Computed values

- 5-layer stack of BN in Ab Bc Ca Ac Cb stacking, sites lettered from the bottom, anions in capitals: r²SCAN+rVV10 (remark: not checked against measurements) valence band maximum relative to the vacuum above (at K) -5.729 eV, share of the valence band maximum on layer 1 from the bottom 100 %, share of the valence band maximum on layer 2 from the bottom 0.00 %, share of the valence band maximum on layer 3 from the bottom 0.00 %, share of the valence band maximum on layer 4 from the bottom 0.00 %, share of the valence band maximum on layer 5 from the bottom 0.00 %
- CH$_3$NH$_2$* → CH$_2$NH$_2$* + H* on Al/Rh-terminated RhAl(110): harmonic transition-state theory on r²SCAN+rVV10//rev-vdW-DF2 (remark: the same calculation in rev-vdW-DF2 missed its lab check on barriers) log10 of the forward rate constant in s⁻¹ (200 °C) 4.2, log10 of the forward rate constant in s⁻¹ (300 °C) 5.6, log10 of the forward rate constant in s⁻¹ (400 °C) 6.5, log10 of the backward rate constant in s⁻¹ (300 °C, per site at unit coverages) 5.8, log10 of the reaction probability per collision from the gas (300 °C) -1.5
- wurtzite ZnO with titanium substituted on 4.17% of cation sites and a compensating cation-vacancy concentration of 4.17% of cation sites, stress-free, one quasi-random Zn44Ti2O48 cell, single domain: DFT-LDA (remark: not checked against measurements) piezoelectric constant e33 1.35 C/m², piezoelectric constant e31 -0.65 C/m², piezoelectric constant e15 -0.47 C/m², piezoelectric constant e31,f of a clamped film -1.36 C/m²
- a-InGaZnO$_4$ (6.9 OH/nm²), surface In atom (bonded to 5 O, and to Cl of the adsorbate; 1.2 Å below the adsorbate-free surface's top heavy atom) beside reacted TaCl5 (split into Cl4Ta (on In and O) and Cl (on Ga)), coverage 0.86 per nm²: PBEsol ΔSCF on r²SCAN+rVV10 geometries (remark: its lab check passed, but had no case like this; one small patch, and a learned potential made the glass; the surface is metastable, as it has a lower form; its calibration, in a metal, may not carry over; other products may be lower) core-level In 3d5/2 binding energy (from the vacuum level of the adsorbate-free surface, calibrated to one measured line) 449.37 eV